We ran r²SCAN on Cu₅₈Mo₄₂ metallic glass (at.%) (remark: a learned potential made the glass; the alloy has partly unmixed; some cells are partly ordered; this method failed its lab check) and found that its thermal conductivity (electron + phonon) at 600 K is 12.8 W/mK.
We ran r²SCAN on Cu₇₅Y₂₅ metallic glass (remark: a learned potential made the glass; this method failed its lab check) and found that its thermal conductivity (electron + phonon) at 100 K is 2.64 W/mK, its thermal conductivity (electron + phonon) at 150 K is 3.75 W/mK, its thermal conductivity (electron + phonon) at 200 K is 4.82 W/mK, its thermal conductivity (electron + phonon) at 250 K is 5.87 W/mK, its thermal conductivity (electron + phonon) at 400 K is 8.99 W/mK and its thermal conductivity (electron + phonon) at 500 K is 11.1 W/mK.
When a-W₅₀B₄₀Ir₁₀ is calculated with r²SCAN (remark: a learned potential made the glass; this method failed its lab check), the thermal conductivity (electron + phonon) at 600 K is 8.96 W/mK.
We ran r²SCAN on W₆₉Y₃₁ metallic glass (at.%) (remark: a learned potential made the glass; this method failed its lab check) and found that its thermal conductivity (electron + phonon) at 600 K is 9.10 W/mK.
We ran r²SCAN on Mo₃₄W₁₆Ti₁₀B₄₀ metallic glass (at.%) (remark: a learned potential made the glass; this method failed its lab check) and found that its thermal conductivity (electron + phonon) at 600 K is 9.39 W/mK.
When amorphous Ti54Ni46 is calculated with r²SCAN (remark: a learned potential made the glass; some cells are partly ordered; this method failed its lab check), the thermal conductivity (electron + phonon) at 100 K is 1.77 W/mK, the thermal conductivity (electron + phonon) at 150 K is 2.48 W/mK, the thermal conductivity (electron + phonon) at 200 K is 3.13 W/mK, the thermal conductivity (electron + phonon) at 250 K is 3.75 W/mK, the thermal conductivity (electron + phonon) at 400 K is 5.62 W/mK and the thermal conductivity (electron + phonon) at 500 K is 6.90 W/mK.
We ran r²SCAN on amorphous W57Si31Nb12 (remark: a learned potential made the glass; this method failed its lab check) and found that its thermal conductivity (electron + phonon) at 100 K is 1.77 W/mK, its thermal conductivity (electron + phonon) at 150 K is 2.51 W/mK, its thermal conductivity (electron + phonon) at 200 K is 3.22 W/mK, its thermal conductivity (electron + phonon) at 250 K is 3.92 W/mK, its thermal conductivity (electron + phonon) at 400 K is 6.07 W/mK and its thermal conductivity (electron + phonon) at 500 K is 7.54 W/mK.
When amorphous Zr65Cu35 is calculated with r²SCAN (remark: a learned potential made the glass; this method failed its lab check), the thermal conductivity (electron + phonon) at 100 K is 2.07 W/mK, the thermal conductivity (electron + phonon) at 150 K is 2.91 W/mK, the thermal conductivity (electron + phonon) at 200 K is 3.71 W/mK, the thermal conductivity (electron + phonon) at 250 K is 4.50 W/mK, the thermal conductivity (electron + phonon) at 400 K is 6.86 W/mK and the thermal conductivity (electron + phonon) at 500 K is 8.46 W/mK.